Relaxed structures from a DFT study of these cases:
- a 2-atom In cluster on bare β-Si3N4(0001)
- a single In adatom on bare β-Si3N4(0001)
- a 3-atom In cluster on bare β-Si3N4(0001)
- a 4-atom In cluster on bare β-Si3N4(0001)
- a 5-atom In cluster on bare β-Si3N4(0001)
- a 6-atom In cluster on bare β-Si3N4(0001)

They can include metastable forms and reference structures, such as a clean host or a free molecule. Learned potentials proposed many of the starting structures, and made any amorphous part.

A slab (H18In3N60Si45, net moment 1 μB), relaxed in r2SCAN+rVV10 with the first 60 atoms held:
126
Lattice="13.1581 0 0 -6.5791 11.3953 0 0 0 25.8" pbc="T T F"
H 10.907 0.976 2
H 6.859 1.36 2
H 1.971 1.461 2
H 4.328 4.775 2
H 0.28 5.159 2
H 8.55 5.26 2
H -2.251 8.573 2
H 6.859 8.957 2
H 1.971 9.058 2
H 4.547 1.866 2.36
H -0.658 2.726 2.36
H 9.269 3.005 2.36
H -2.032 5.664 2.36
H 5.922 6.525 2.36
H 2.69 6.803 2.36
H 4.547 9.463 2.36
H -0.657 10.323 2.36
H -3.889 10.601 2.36
N 8.772 0 3.197
Si 10.487 0.212 3.197
Si 7.731 1.379 3.197
Si 1.52 2.207 3.197
N -0.204 2.392 3.197
N 4.609 2.426 3.197
N 8.752 2.779 3.197
N 2.193 3.798 3.197
Si 3.908 4.011 3.197
Si 1.152 5.177 3.197
Si 8.099 6.006 3.197
N -1.97 6.225 3.197
N 6.376 6.19 3.197
N 2.173 6.577 3.197
N -4.386 7.597 3.197
Si -2.672 7.809 3.197
Si 7.731 8.975 3.197
Si 1.52 9.804 3.197
N -0.204 9.989 3.197
N 4.609 10.023 3.197
N -4.406 10.375 3.197
N 4.386 0 4.649
N 10.985 1.02 4.649
N 1.97 1.372 4.649
N 6.782 1.406 4.649
Si 5.059 1.591 4.649
Si -1.152 2.42 4.649
Si 9.251 3.586 4.649
N -2.193 3.798 4.649
N 4.406 4.818 4.649
N 0.203 5.205 4.649
N 8.549 5.171 4.649
Si -1.52 5.39 4.649
Si 5.427 6.218 4.649
Si 2.672 7.384 4.649
N 4.386 7.597 4.649
N -2.173 8.617 4.649
N 1.97 8.969 4.649
N 6.782 9.003 4.649
Si 5.059 9.188 4.649
Si -1.152 10.017 4.649
Si -3.908 11.183 4.649
N 8.771 0.002 6.125
Si 10.493 0.203 6.076
Si 7.74 1.422 6.107
Si 1.494 2.211 6.072
N -0.228 2.362 6.11
N 4.623 2.414 6.089
N 8.758 2.816 6.112
N 2.194 3.807 6.129
Si 3.927 3.99 6.111
Si 1.162 5.194 6.077
Si 8.082 5.99 6.116
N -1.913 6.207 6.123
N 6.354 6.189 6.093
N 2.159 6.616 6.109
N -4.377 7.59 6.128
Si -2.649 7.77 6.074
Si 7.755 8.989 6.065
Si 1.48 9.822 6.062
N -0.239 9.951 6.114
N 4.641 10.018 6.106
N -4.428 10.413 6.106
N 6.789 1.35 7.537
N 2.034 1.441 7.533
Si 5.062 1.555 7.549
N 6.814 8.94 7.537
N 10.946 0.999 7.564
Si -1.148 2.404 7.649
N -2.175 3.789 7.598
N 4.4 4.792 7.581
N 0.274 5.166 7.576
N 8.561 5.21 7.592
Si 5.394 6.218 7.553
Si 2.623 7.433 7.592
N 4.352 7.623 7.625
N -2.244 8.601 7.553
N 1.95 9.034 7.55
Si 5.097 9.202 7.595
Si -1.198 9.99 7.614
Si -3.932 11.207 7.623
N -2.214 11.368 7.568
Si 9.253 3.587 7.653
Si -1.481 5.365 7.656
Si 1.403 2.408 8.78
Si 1.445 5.242 8.808
Si -2.716 7.545 8.801
Si -5.171 9.027 8.771
Si 1.301 10.002 8.788
Si 3.815 11.362 8.785
N 6.337 6.345 8.936
Si 7.735 1.507 9.031
N 4.57 2.296 8.979
N -0.182 2.412 9.025
N 8.757 2.777 9.016
Si 7.977 6.004 9.03
N 2.226 6.649 9.046
N 4.594 9.952 9.034
N -4.398 10.409 9.029
Si 4.091 3.89 9.08
N -1.918 6.183 9.057
N -0.294 10.04 9.056
N 2.271 3.818 9.287
N -4.373 7.587 9.273
N 2.18 11.381 9.26
In 4.229 7.676 10.373
In 6.254 4.68 10.547
In 5.534 0.87 10.564

A slab (H18In3N60Si45, net moment 1 μB), relaxed in r2SCAN+rVV10 with the first 60 atoms held:
126
Lattice="13.1581 0 0 -6.5791 11.3953 0 0 0 25.8" pbc="T T F"
H 10.907 0.976 2
H 6.859 1.36 2
H 1.971 1.461 2
H 4.328 4.775 2
H 0.28 5.159 2
H 8.55 5.26 2
H -2.251 8.573 2
H 6.859 8.957 2
H 1.971 9.058 2
H 4.547 1.866 2.36
H -0.658 2.726 2.36
H 9.269 3.005 2.36
H -2.032 5.664 2.36
H 5.922 6.525 2.36
H 2.69 6.803 2.36
H 4.547 9.463 2.36
H -0.657 10.323 2.36
H -3.889 10.601 2.36
N 8.772 0 3.197
Si 10.487 0.212 3.197
Si 7.731 1.379 3.197
Si 1.52 2.207 3.197
N -0.204 2.392 3.197
N 4.609 2.426 3.197
N 8.752 2.779 3.197
N 2.193 3.798 3.197
Si 3.908 4.011 3.197
Si 1.152 5.177 3.197
Si 8.099 6.006 3.197
N -1.97 6.225 3.197
N 6.376 6.19 3.197
N 2.173 6.577 3.197
N -4.386 7.597 3.197
Si -2.672 7.809 3.197
Si 7.731 8.975 3.197
Si 1.52 9.804 3.197
N -0.204 9.989 3.197
N 4.609 10.023 3.197
N -4.406 10.375 3.197
N 4.386 0 4.649
N 10.985 1.02 4.649
N 1.97 1.372 4.649
N 6.782 1.406 4.649
Si 5.059 1.591 4.649
Si -1.152 2.42 4.649
Si 9.251 3.586 4.649
N -2.193 3.798 4.649
N 4.406 4.818 4.649
N 0.203 5.205 4.649
N 8.549 5.171 4.649
Si -1.52 5.39 4.649
Si 5.427 6.218 4.649
Si 2.672 7.384 4.649
N 4.386 7.597 4.649
N -2.173 8.617 4.649
N 1.97 8.969 4.649
N 6.782 9.003 4.649
Si 5.059 9.188 4.649
Si -1.152 10.017 4.649
Si -3.908 11.183 4.649
N 8.769 0 6.125
Si 10.503 0.193 6.075
Si 7.748 1.417 6.104
Si 1.478 2.206 6.102
N -0.232 2.367 6.106
N 4.631 2.42 6.103
N 8.738 2.821 6.11
N 2.195 3.799 6.123
Si 3.907 3.996 6.067
Si 1.158 5.2 6.075
Si 8.076 5.999 6.077
N -1.928 6.215 6.108
N 6.345 6.161 6.116
N 2.166 6.615 6.115
N -4.382 7.596 6.128
Si -2.645 7.776 6.104
Si 7.746 8.978 6.065
Si 1.501 9.815 6.062
N -0.226 9.973 6.115
N 4.648 10.009 6.115
N -4.41 10.394 6.102
N 10.913 1.045 7.523
N 0.218 5.123 7.527
N 8.613 5.229 7.531
N 1.994 9.03 7.544
N 4.382 0.002 7.642
N 1.986 1.417 7.557
N 6.809 1.364 7.565
Si 5.099 1.586 7.562
Si -1.157 2.426 7.639
Si 9.255 3.591 7.645
N 10.962 3.794 7.564
N 4.349 4.796 7.558
Si -1.522 5.372 7.633
Si 5.421 6.201 7.648
Si 2.666 7.398 7.643
N 4.388 7.594 7.612
N -2.224 8.615 7.569
N 6.831 8.955 7.552
Si 5.081 9.184 7.644
Si -1.186 9.986 7.586
Si -3.932 11.221 7.559
Si 10.472 0.02 8.783
Si 3.787 3.776 8.781
Si 1.343 5.243 8.778
Si 7.95 6.141 8.787
Si -5.173 8.994 8.783
Si 1.419 10.032 8.763
Si 7.791 1.544 9.042
Si 1.343 2.17 9.042
N -0.268 2.359 9.041
N 4.573 2.357 9.023
N 8.745 2.854 9.045
N -1.931 6.174 9.032
N 6.362 6.169 9.036
N 2.144 6.615 9.034
Si -2.57 7.668 9.023
N -0.209 10.034 9.034
N 4.65 10.019 9.035
N -4.369 10.397 9.017
N 8.811 0.037 9.254
N 2.157 3.801 9.257
N -4.368 7.577 9.268
In 2.869 0.614 10.507
In 5.742 0.898 10.556
In -1.277 9.116 10.897

A slab (H18In3N60Si45, net moment 1 μB), relaxed in PBEsol with the first 60 atoms held:
126
Lattice="13.1581 0 0 -6.5791 11.3953 0 0 0 25.8" pbc="T T F"
H 10.907 0.976 2
H 6.859 1.36 2
H 1.971 1.461 2
H 4.328 4.775 2
H 0.28 5.159 2
H 8.55 5.26 2
H -2.251 8.573 2
H 6.859 8.957 2
H 1.971 9.058 2
H 4.547 1.866 2.36
H -0.658 2.726 2.36
H 9.269 3.005 2.36
H -2.032 5.664 2.36
H 5.922 6.525 2.36
H 2.69 6.803 2.36
H 4.547 9.463 2.36
H -0.657 10.323 2.36
H -3.889 10.601 2.36
N 8.772 0 3.197
Si 10.487 0.212 3.197
Si 7.731 1.379 3.197
Si 1.52 2.207 3.197
N -0.204 2.392 3.197
N 4.609 2.426 3.197
N 8.752 2.779 3.197
N 2.193 3.798 3.197
Si 3.908 4.011 3.197
Si 1.152 5.177 3.197
Si 8.099 6.006 3.197
N -1.97 6.225 3.197
N 6.376 6.19 3.197
N 2.173 6.577 3.197
N -4.386 7.597 3.197
Si -2.672 7.809 3.197
Si 7.731 8.975 3.197
Si 1.52 9.804 3.197
N -0.204 9.989 3.197
N 4.609 10.023 3.197
N -4.406 10.375 3.197
N 4.386 0 4.649
N 10.985 1.02 4.649
N 1.97 1.372 4.649
N 6.782 1.406 4.649
Si 5.059 1.591 4.649
Si -1.152 2.42 4.649
Si 9.251 3.586 4.649
N -2.193 3.798 4.649
N 4.406 4.818 4.649
N 0.203 5.205 4.649
N 8.549 5.171 4.649
Si -1.52 5.39 4.649
Si 5.427 6.218 4.649
Si 2.672 7.384 4.649
N 4.386 7.597 4.649
N -2.173 8.617 4.649
N 1.97 8.969 4.649
N 6.782 9.003 4.649
Si 5.059 9.188 4.649
Si -1.152 10.017 4.649
Si -3.908 11.183 4.649
Si 10.503 0.197 6.082
Si 7.743 1.415 6.111
Si 1.483 2.204 6.108
N -0.23 2.367 6.112
N 4.632 2.421 6.111
N 8.738 2.82 6.116
N 2.196 3.8 6.137
Si 3.91 4 6.077
Si 1.155 5.198 6.082
Si 8.08 5.999 6.084
N -1.928 6.217 6.114
N 6.347 6.161 6.122
N 2.165 6.615 6.121
N -4.383 7.598 6.139
Si -2.645 7.782 6.113
Si 7.741 8.978 6.074
Si 1.504 9.81 6.071
N -0.225 9.973 6.12
N 4.647 10.01 6.122
N -4.412 10.394 6.107
N 2.19 11.394 6.14
N 10.913 1.056 7.53
N 0.21 5.118 7.534
N 8.624 5.226 7.537
N 1.989 1.415 7.568
N 6.807 1.363 7.577
Si 5.092 1.589 7.579
Si -1.146 2.431 7.65
N 10.963 3.794 7.574
N 4.355 4.8 7.572
Si -1.531 5.379 7.644
N 4.387 7.593 7.623
N -2.221 8.618 7.583
N 1.995 9.023 7.556
N 6.823 8.953 7.562
Si -1.179 9.992 7.597
Si -3.933 11.213 7.571
N 4.381 0.002 7.65
Si 9.255 3.581 7.655
Si 5.432 6.206 7.66
Si 2.665 7.386 7.655
Si 5.072 9.189 7.655
Si 10.472 0.028 8.796
Si 3.779 3.775 8.794
Si 1.339 5.236 8.79
Si 7.962 6.142 8.799
Si -5.171 8.985 8.794
Si 1.425 10.042 8.775
Si -2.559 7.677 9.047
N -4.368 10.397 9.039
Si 7.787 1.547 9.055
Si 1.347 2.164 9.055
N 4.566 2.348 9.053
N -0.274 2.356 9.071
N 8.748 2.863 9.074
N -1.93 6.169 9.063
N 6.369 6.185 9.061
N 2.156 6.605 9.059
N 4.636 10.013 9.059
N -0.21 10.051 9.056
N 8.812 0.049 9.289
N 2.149 3.793 9.291
N -4.357 7.576 9.305
In 2.89 0.624 10.516
In 5.772 0.852 10.58
In -1.357 9.2 10.922

A slab (H18In3N60Si45, net moment 1 μB), relaxed in rev-vdW-DF2 with the first 60 atoms held:
126
Lattice="13.1581 0 0 -6.5791 11.3953 0 0 0 25.8" pbc="T T F"
H 10.907 0.976 2
H 6.859 1.36 2
H 1.971 1.461 2
H 4.328 4.775 2
H 0.28 5.159 2
H 8.55 5.26 2
H -2.251 8.573 2
H 6.859 8.957 2
H 1.971 9.058 2
H 4.547 1.866 2.36
H -0.658 2.726 2.36
H 9.269 3.005 2.36
H -2.032 5.664 2.36
H 5.922 6.525 2.36
H 2.69 6.803 2.36
H 4.547 9.463 2.36
H -0.657 10.323 2.36
H -3.889 10.601 2.36
N 8.772 0 3.197
Si 10.487 0.212 3.197
Si 7.731 1.379 3.197
Si 1.52 2.207 3.197
N -0.204 2.392 3.197
N 4.609 2.426 3.197
N 8.752 2.779 3.197
N 2.193 3.798 3.197
Si 3.908 4.011 3.197
Si 1.152 5.177 3.197
Si 8.099 6.006 3.197
N -1.97 6.225 3.197
N 6.376 6.19 3.197
N 2.173 6.577 3.197
N -4.386 7.597 3.197
Si -2.672 7.809 3.197
Si 7.731 8.975 3.197
Si 1.52 9.804 3.197
N -0.204 9.989 3.197
N 4.609 10.023 3.197
N -4.406 10.375 3.197
N 4.386 0 4.649
N 10.985 1.02 4.649
N 1.97 1.372 4.649
N 6.782 1.406 4.649
Si 5.059 1.591 4.649
Si -1.152 2.42 4.649
Si 9.251 3.586 4.649
N -2.193 3.798 4.649
N 4.406 4.818 4.649
N 0.203 5.205 4.649
N 8.549 5.171 4.649
Si -1.52 5.39 4.649
Si 5.427 6.218 4.649
Si 2.672 7.384 4.649
N 4.386 7.597 4.649
N -2.173 8.617 4.649
N 1.97 8.969 4.649
N 6.782 9.003 4.649
Si 5.059 9.188 4.649
Si -1.152 10.017 4.649
Si -3.908 11.183 4.649
N 8.768 0 6.139
Si 10.504 0.196 6.088
Si 7.742 1.416 6.117
Si 1.482 2.201 6.116
N -0.232 2.366 6.118
N 4.634 2.418 6.117
N 8.737 2.822 6.122
N 2.195 3.799 6.138
Si 3.91 3.998 6.082
Si 1.156 5.199 6.087
Si 8.078 5.999 6.09
N -1.927 6.217 6.119
N 6.344 6.161 6.128
N 2.165 6.617 6.128
N -4.382 7.598 6.139
Si -2.644 7.784 6.117
Si 7.742 8.981 6.08
Si 1.502 9.81 6.077
N -0.229 9.97 6.128
N 4.649 10.008 6.128
N -4.41 10.398 6.115
N 10.915 1.048 7.542
N 0.215 5.126 7.548
N 1.983 1.417 7.585
N 6.812 1.368 7.592
Si 5.095 1.589 7.593
N 10.962 3.794 7.575
N 4.349 4.797 7.581
N 8.615 5.229 7.55
Si -1.525 5.376 7.648
N 4.387 7.593 7.632
N -2.22 8.61 7.597
N 1.998 9.03 7.565
N 6.827 8.951 7.573
Si -1.177 9.987 7.616
Si -3.933 11.215 7.59
N 4.383 0 7.662
Si -1.151 2.426 7.657
Si 9.252 3.587 7.662
Si 5.426 6.2 7.669
Si 2.661 7.394 7.665
Si 5.078 9.188 7.665
Si 10.487 0.034 8.83
Si 3.79 3.788 8.828
Si 1.327 5.246 8.824
Si 7.955 6.122 8.834
Si -5.189 8.991 8.83
Si 1.43 10.027 8.807
Si 7.788 1.552 9.078
Si 1.341 2.164 9.079
N -0.281 2.365 9.085
N 4.568 2.353 9.068
N 8.756 2.867 9.09
N -1.944 6.155 9.073
N 6.357 6.175 9.079
N 2.15 6.617 9.077
Si -2.567 7.67 9.06
N -0.207 10.041 9.079
N 4.646 10.01 9.077
N -4.364 10.392 9.059
N 8.818 0.047 9.303
N 2.149 3.799 9.306
N -4.366 7.571 9.32
In 2.849 0.615 10.609
In 5.763 0.897 10.654
In -1.213 9.055 11.013

A slab (H18In4N60Si45), relaxed in r2SCAN+rVV10 with the first 60 atoms held:
127
Lattice="13.1581 0 0 -6.5791 11.3953 0 0 0 25.8" pbc="T T F"
H 10.907 0.976 2
H 6.859 1.36 2
H 1.971 1.461 2
H 4.328 4.775 2
H 0.28 5.159 2
H 8.55 5.26 2
H -2.251 8.573 2
H 6.859 8.957 2
H 1.971 9.058 2
H 4.547 1.866 2.36
H -0.658 2.726 2.36
H 9.269 3.005 2.36
H -2.032 5.664 2.36
H 5.922 6.525 2.36
H 2.69 6.803 2.36
H 4.547 9.463 2.36
H -0.657 10.323 2.36
H -3.889 10.601 2.36
N 8.772 0 3.197
Si 10.487 0.212 3.197
Si 7.731 1.379 3.197
Si 1.52 2.207 3.197
N -0.204 2.392 3.197
N 4.609 2.426 3.197
N 8.752 2.779 3.197
N 2.193 3.798 3.197
Si 3.908 4.011 3.197
Si 1.152 5.177 3.197
Si 8.099 6.006 3.197
N -1.97 6.225 3.197
N 6.376 6.19 3.197
N 2.173 6.577 3.197
N -4.386 7.597 3.197
Si -2.672 7.809 3.197
Si 7.731 8.975 3.197
Si 1.52 9.804 3.197
N -0.204 9.989 3.197
N 4.609 10.023 3.197
N -4.406 10.375 3.197
N 4.386 0 4.649
N 10.985 1.02 4.649
N 1.97 1.372 4.649
N 6.782 1.406 4.649
Si 5.059 1.591 4.649
Si -1.152 2.42 4.649
Si 9.251 3.586 4.649
N -2.193 3.798 4.649
N 4.406 4.818 4.649
N 0.203 5.205 4.649
N 8.549 5.171 4.649
Si -1.52 5.39 4.649
Si 5.427 6.218 4.649
Si 2.672 7.384 4.649
N 4.386 7.597 4.649
N -2.173 8.617 4.649
N 1.97 8.969 4.649
N 6.782 9.003 4.649
Si 5.059 9.188 4.649
Si -1.152 10.017 4.649
Si -3.908 11.183 4.649
Si 10.496 0.191 6.07
Si 7.739 1.406 6.107
Si 1.49 2.216 6.068
N -0.23 2.367 6.11
N 4.617 2.416 6.096
N 8.762 2.791 6.092
N 2.181 3.81 6.132
Si 3.914 4.001 6.102
Si 1.156 5.214 6.082
Si 8.084 6.006 6.1
N -1.932 6.207 6.119
N 6.36 6.192 6.096
N 2.163 6.626 6.122
N -4.376 7.605 6.122
Si -2.646 7.778 6.109
Si 7.754 8.991 6.063
Si 1.504 9.807 6.069
N -0.216 9.976 6.096
N 4.639 10.012 6.11
N -4.405 10.412 6.116
N 2.189 11.39 6.13
N 10.915 1.03 7.531
N 2.009 1.427 7.542
N 8.537 5.189 7.537
N 6.821 8.982 7.536
N 6.821 1.422 7.57
Si 5.086 1.611 7.571
Si -1.172 2.404 7.628
Si 9.241 3.595 7.576
N -2.189 3.799 7.598
N 4.379 4.798 7.556
N 0.23 5.181 7.568
Si -1.524 5.392 7.647
Si 5.428 6.203 7.58
Si 2.681 7.415 7.638
N 4.396 7.606 7.602
N -2.176 8.578 7.573
N 1.974 9.026 7.565
Si 5.088 9.196 7.632
Si -1.167 9.981 7.561
Si -3.906 11.218 7.608
N -2.18 11.393 7.621
Si 1.334 2.394 8.767
Si 1.398 5.248 8.798
Si -5.17 8.994 8.751
Si 1.365 10.035 8.783
Si 3.857 11.385 8.776
N -0.248 2.376 9.034
N 4.587 2.37 9.01
N 8.833 2.825 9.026
Si 3.993 3.939 9.045
Si 8.018 5.975 9.026
N 6.347 6.193 9.009
N 4.635 10.003 9.035
N -0.247 10.086 9.012
N -4.325 10.374 9.039
Si 7.766 1.55 9.082
N -2.029 6.148 9.07
N 2.251 6.596 9.057
Si -2.614 7.711 9.07
N 2.192 3.793 9.245
N 8.756 7.58 9.196
N 8.791 0.035 9.257
In -2.363 9.951 10.439
In 5.614 1.01 10.484
In 9.762 4.511 10.493
In 4.839 5.977 10.647

A slab (H18In4N60Si45), relaxed in r2SCAN+rVV10 with the first 60 atoms held:
127
Lattice="13.1581 0 0 -6.5791 11.3953 0 0 0 25.8" pbc="T T F"
H 10.907 0.976 2
H 6.859 1.36 2
H 1.971 1.461 2
H 4.328 4.775 2
H 0.28 5.159 2
H 8.55 5.26 2
H -2.251 8.573 2
H 6.859 8.957 2
H 1.971 9.058 2
H 4.547 1.866 2.36
H -0.658 2.726 2.36
H 9.269 3.005 2.36
H -2.032 5.664 2.36
H 5.922 6.525 2.36
H 2.69 6.803 2.36
H 4.547 9.463 2.36
H -0.657 10.323 2.36
H -3.889 10.601 2.36
N 8.772 0 3.197
Si 10.487 0.212 3.197
Si 7.731 1.379 3.197
Si 1.52 2.207 3.197
N -0.204 2.392 3.197
N 4.609 2.426 3.197
N 8.752 2.779 3.197
N 2.193 3.798 3.197
Si 3.908 4.011 3.197
Si 1.152 5.177 3.197
Si 8.099 6.006 3.197
N -1.97 6.225 3.197
N 6.376 6.19 3.197
N 2.173 6.577 3.197
N -4.386 7.597 3.197
Si -2.672 7.809 3.197
Si 7.731 8.975 3.197
Si 1.52 9.804 3.197
N -0.204 9.989 3.197
N 4.609 10.023 3.197
N -4.406 10.375 3.197
N 4.386 0 4.649
N 10.985 1.02 4.649
N 1.97 1.372 4.649
N 6.782 1.406 4.649
Si 5.059 1.591 4.649
Si -1.152 2.42 4.649
Si 9.251 3.586 4.649
N -2.193 3.798 4.649
N 4.406 4.818 4.649
N 0.203 5.205 4.649
N 8.549 5.171 4.649
Si -1.52 5.39 4.649
Si 5.427 6.218 4.649
Si 2.672 7.384 4.649
N 4.386 7.597 4.649
N -2.173 8.617 4.649
N 1.97 8.969 4.649
N 6.782 9.003 4.649
Si 5.059 9.188 4.649
Si -1.152 10.017 4.649
Si -3.908 11.183 4.649
N 8.757 0.003 6.119
Si 10.475 0.199 6.068
Si 7.724 1.415 6.121
Si 1.489 2.211 6.07
N -0.236 2.343 6.115
N 4.633 2.412 6.117
N 8.743 2.814 6.106
N 2.187 3.801 6.11
Si 3.917 3.989 6.098
Si 1.169 5.203 6.07
Si 8.08 6.009 6.065
N -1.938 6.214 6.106
N 6.356 6.184 6.104
N 2.163 6.627 6.118
N 8.768 7.597 6.121
Si -2.664 7.78 6.064
Si 7.744 9.006 6.107
Si 1.49 9.815 6.07
N -0.237 9.969 6.111
N 4.627 10.02 6.103
N -4.404 10.414 6.113
N 2.018 1.435 7.543
N 4.337 4.838 7.532
N 0.229 5.139 7.529
N 8.591 5.218 7.529
N -2.251 8.634 7.523
N 10.903 0.99 7.557
N 6.801 1.345 7.579
Si 5.088 1.631 7.637
Si -1.179 2.383 7.641
Si 9.258 3.575 7.632
N -2.184 3.785 7.573
Si -1.5 5.365 7.62
Si 5.383 6.204 7.565
Si 2.644 7.42 7.642
N 4.386 7.618 7.639
N 1.981 9.042 7.556
N 6.828 9.012 7.568
Si 5.104 9.201 7.581
Si -1.178 10.001 7.603
Si -3.938 11.197 7.62
N 4.376 0.02 7.701
Si 1.315 2.396 8.76
Si 1.347 5.269 8.791
Si 8.005 6.181 8.774
Si -2.71 7.568 8.76
Si 1.299 9.978 8.802
Si 3.803 11.351 8.79
N -0.261 2.324 9.042
N 4.646 2.504 9.041
N 8.759 2.817 9.014
N -1.924 6.196 9.019
N 6.378 6.229 8.983
N 2.143 6.643 9.043
N 4.615 9.96 9.046
Si 7.76 1.507 9.078
Si 3.926 4.045 9.059
Si 7.741 9.114 9.098
N -0.298 9.953 9.05
N -4.344 10.406 9.058
N 2.14 3.815 9.232
N -4.352 7.607 9.248
N 2.171 11.368 9.282
In -2.438 11.162 10.391
In 5.668 8.276 10.509
In 6.225 2.687 10.74
In 5.136 5.459 10.858

A slab (H18In4N60Si45), relaxed in r2SCAN+rVV10 with the first 60 atoms held:
127
Lattice="13.1581 0 0 -6.5791 11.3953 0 0 0 25.8" pbc="T T F"
H 10.907 0.976 2
H 6.859 1.36 2
H 1.971 1.461 2
H 4.328 4.775 2
H 0.28 5.159 2
H 8.55 5.26 2
H -2.251 8.573 2
H 6.859 8.957 2
H 1.971 9.058 2
H 4.547 1.866 2.36
H -0.658 2.726 2.36
H 9.269 3.005 2.36
H -2.032 5.664 2.36
H 5.922 6.525 2.36
H 2.69 6.803 2.36
H 4.547 9.463 2.36
H -0.657 10.323 2.36
H -3.889 10.601 2.36
N 8.772 0 3.197
Si 10.487 0.212 3.197
Si 7.731 1.379 3.197
Si 1.52 2.207 3.197
N -0.204 2.392 3.197
N 4.609 2.426 3.197
N 8.752 2.779 3.197
N 2.193 3.798 3.197
Si 3.908 4.011 3.197
Si 1.152 5.177 3.197
Si 8.099 6.006 3.197
N -1.97 6.225 3.197
N 6.376 6.19 3.197
N 2.173 6.577 3.197
N -4.386 7.597 3.197
Si -2.672 7.809 3.197
Si 7.731 8.975 3.197
Si 1.52 9.804 3.197
N -0.204 9.989 3.197
N 4.609 10.023 3.197
N -4.406 10.375 3.197
N 4.386 0 4.649
N 10.985 1.02 4.649
N 1.97 1.372 4.649
N 6.782 1.406 4.649
Si 5.059 1.591 4.649
Si -1.152 2.42 4.649
Si 9.251 3.586 4.649
N -2.193 3.798 4.649
N 4.406 4.818 4.649
N 0.203 5.205 4.649
N 8.549 5.171 4.649
Si -1.52 5.39 4.649
Si 5.427 6.218 4.649
Si 2.672 7.384 4.649
N 4.386 7.597 4.649
N -2.173 8.617 4.649
N 1.97 8.969 4.649
N 6.782 9.003 4.649
Si 5.059 9.188 4.649
Si -1.152 10.017 4.649
Si -3.908 11.183 4.649
Si 10.507 0.185 6.076
Si 7.753 1.398 6.067
Si 1.483 2.206 6.073
N -0.241 2.357 6.121
N 4.652 2.422 6.108
N 8.745 2.818 6.114
N 2.186 3.789 6.117
Si 3.912 3.984 6.067
Si 1.155 5.191 6.104
Si 8.078 6.013 6.071
N -1.942 6.214 6.116
N 6.353 6.156 6.11
N 2.173 6.591 6.093
N -4.392 7.608 6.124
Si -2.657 7.791 6.101
Si 7.745 9.009 6.074
Si 1.497 9.8 6.099
N -0.222 9.981 6.095
N 4.65 10.009 6.12
N -4.423 10.424 6.117
N 2.206 11.392 6.124
N 6.815 1.32 7.529
N 2.008 1.438 7.548
N 4.325 4.822 7.536
N 8.612 5.248 7.545
N -2.228 8.633 7.545
N 4.378 0.019 7.584
N 10.931 0.993 7.57
Si 5.093 1.593 7.626
Si 9.245 3.615 7.639
N -2.191 3.798 7.616
N 0.251 5.183 7.571
Si -1.488 5.38 7.61
Si 5.414 6.184 7.625
Si 2.68 7.39 7.557
N 4.397 7.586 7.578
N 1.962 8.988 7.553
N 6.812 8.968 7.559
Si 5.077 9.163 7.626
Si -1.182 10.029 7.56
Si -3.912 11.221 7.631
Si -1.169 2.4 7.653
Si 7.962 1.448 8.768
Si 1.344 2.378 8.795
Si 3.859 3.754 8.769
Si 7.919 6.194 8.77
Si -5.188 9.062 8.796
Si 3.821 11.348 8.799
N 4.678 2.401 9.039
N 8.748 2.82 9.032
N 6.335 6.181 9.033
N -1.934 6.261 9.016
N 2.257 6.586 9.002
Si -2.616 7.8 9.032
Si 1.406 9.767 9.029
N -0.245 10.02 8.975
N -4.37 10.422 9.05
N -0.238 2.379 9.054
Si 1.194 5.252 9.064
N 4.545 9.92 9.06
N 2.218 3.783 9.256
N -4.393 7.609 9.254
N 2.169 11.394 9.252
In 2.73 8.034 10.579
In -0.546 6.15 10.699
In -1.445 9.512 10.74
In 0.564 8.355 12.51
